Compound & Space group & Case & Method & Substitution energy [eV] \\
\hline
Hf2ZrS2Se4 & Cm & N substituting for Se (site 4 of 4), 1 in 12 & SevenNet-0+D3(BJ) (machine-learned potential) & 0.53 \\
MoSSe & P-6m2 & Sb substituting for Mo (next to 6 S), 1 in 8 & PBE+D3(BJ) & 4.68 \\
ordered Ta$_{0.6}$Nb$_{0.4}$C & R$\bar{3}$m & titanium atom occupying a niobium lattice site, on 1 of 8 sublattice sites & DFT (PBE) & -0.84 \\
Pb$_{4}$SnSe$_{5}$ & R$\bar{3}$m & iodine atom occupying a selenium lattice site (site 2 of 3), on 1 of 20 sublattice sites & SevenNet-0 (machine-learned potential) & -0.03 \\